First-principles data

According to r2SCAN+rVV10 shifted to the HSE06 gap, C$_{18}$H$_{6}$Mg$_{3}$O$_{12}$ in R$\bar{3}$ has a RI (long-wavelength limit) of 1.84, a high-frequency relative permittivity of 3.38, a refractive index at a wavelength of 589 nm of 1.89, a long-wavelength refractive-index anisotropy of 0.429, a birefringence at 589 nm of 0.485 and an Abbe's number of 21.

At the r2SCAN shifted to the HSE06 gap level, Tl$_{2}$PbMnO$_{6}$ in R3 shows a RI (long-wavelength limit) of 2.83, a high-frequency relative permittivity of 8.01, a refractive index at a wavelength of 589 nm of 3.37, a long-wavelength refractive-index anisotropy of 0.115, a birefringence at 589 nm of 0.192 and a photon energy hν at the 1 per micron onset of direct absorption of 1.65 eV.

At the r2SCAN+rVV10 shifted to the HSE06 gap level, RbHgI in P4/nmm shows a RI (long-wavelength limit) of 2.14, a high-frequency relative permittivity of 4.60, a refractive index at a wavelength of 589 nm of 2.33, a long-wavelength refractive-index anisotropy of 0.063, a birefringence at 589 nm of 0.129 and a photon energy hν at the 1 per micron onset of direct absorption of 2.86 eV.

According to r2SCAN+rVV10 shifted to the HSE06 gap, hexagonal TcOF$_{4}$ has a RI (long-wavelength limit) of 1.72, a high-frequency relative permittivity of 2.96, a refractive index at a wavelength of 589 nm of 1.75, a long-wavelength refractive-index anisotropy of 0.059, a birefringence at 589 nm of 0.062 and an Abbe's number of 32.